DFT results

pristine monoclinic HfO2(001), intact adsorbed SiMe3Cl, adsorbed at an areal density of 0.95/nm² by r2SCAN on r2SCAN+rVV10 geometries (remark: the surface is metastable, as it has a lower form; at best metastable, as a reacted form is lower; a bond of the surface opens) => adsorbate-induced VL shift vs. the surface before adsorption -1.23 eV
Si(100)-(2×1):H,NH2 with one of each on every dimer and all NH2 along the same edge of the row, reacted CF2 (turned into CHF2 (with H from the slab, on N)), adsorbed at an areal density of 0.85/nm² by r2SCAN on r2SCAN+rVV10 geometries (remark: other products may be lower) => adsorbate-induced VL shift vs. the surface before adsorption 0.48 eV
bare, unpassivated (0001) surface of the α polymorph of Al2O3, adsorbed product of the step CCTBA → CO* + C11H10Co2O5* (CCTBA dissociates at its Co-C bond), adsorbed at an areal density of 0.73/nm² by r2SCAN on r2SCAN+rVV10 geometries (remark: the product may have lower forms) => adsorbate-induced VL shift vs. the surface before adsorption -0.12 eV
hydroxylated anatase TiO2(001), with 4.7 terminal OH per nm², adsorbed product of the step OH* + MeOH → OMe* + H2O, coverage 0.78 per nm² by r2SCAN on r2SCAN+rVV10 geometries (remark: the real surface's full reconstruction is left out; the product may have lower forms) => adsorbate-induced VL shift vs. the surface before adsorption -0.13 eV
bare (0001)-oriented β-Si3N4 surface, adsorbed product of the step SiCl3* → SiCl2* + Cl* (earlier: Si2Cl6 dissociates at its bond to SiCl3; SiCl3 = trichlorosilyl), adsorbed at an areal density of 0.67/nm² by r2SCAN on r2SCAN+rVV10 geometries (remark: the surface is metastable, as it has a lower form; the product may have lower forms) => adsorbate-induced VL shift vs. the surface before adsorption 0.43 eV
Ge(100)-(2×1), with one H on each dimer atom, reacted XeF2 (split into Xe (with no bond to the surface) and 2 × F (on Ge)), coverage 0.78 per nm² by r2SCAN on r2SCAN+rVV10 geometries (remark: other products may be lower) => adsorbate-induced VL shift vs. the surface before adsorption 0.10 eV
amorphous InGaZnO4 with 6.9 OH groups/nm², adsorbed product of the step O-SnMe3* + H2O → O-SnMe2(OH)* + CH4 (earlier: SnMe4 binds at O-H and loses Me as CH4), adsorbed at an areal density of 0.86/nm² by r2SCAN on r2SCAN+rVV10 geometries (remark: one small patch, and a learned potential made the glass; the surface is metastable, as it has a lower form; the product may have lower forms) => adsorbate-induced VL shift vs. the surface before adsorption -0.29 eV
hydroxyl-terminated bixbyite In2O3(111) with 3.4 bridging OH groups per square nanometer, adsorbed product of the step OH* + N2H4 → NHNH2* + H2O, adsorbed at an areal density of 0.56/nm² by r2SCAN on r2SCAN+rVV10 geometries (remark: the product may have lower forms) => adsorbate-induced VL shift vs. the surface before adsorption -0.29 eV
bare GaN (10-10) substrate, intact adsorbed iPrOH, adsorbed at an areal density of 1.01/nm² by r2SCAN on r2SCAN+rVV10 geometries (remark: at best metastable, as a reacted form is lower) => adsorbate-induced VL shift vs. the surface before adsorption -0.63 eV
pristine monoclinic ZrO2(-111), reacted BuSH (split into C4H9S (on Zr) and H (on O)), adsorbed at an areal density of 0.75/nm² by r2SCAN on r2SCAN+rVV10 geometries (remark: other products may be lower) => adsorbate-induced VL shift vs. the surface before adsorption -0.34 eV
(101) face of alpha-cristobalite (SiO2) bearing 4.9 OCH3 groups per square nanometer, reacted aniline (split into C7H9N (with CH3 from the slab, with no bond to the surface) and H (on O)), adsorbed at an areal density of 0.61/nm² by r2SCAN on r2SCAN+rVV10 geometries (remark: other products may be lower) => adsorbate-induced VL shift vs. the surface before adsorption 0.15 eV
bare InAs (110) substrate, adsorbed product of the step ZnEt2 → ZnEt* + Et*, adsorbed at an areal density of 0.64/nm² by r2SCAN on r2SCAN+rVV10 geometries (remark: the product may have lower forms) => adsorbate-induced VL shift vs. the surface before adsorption -0.26 eV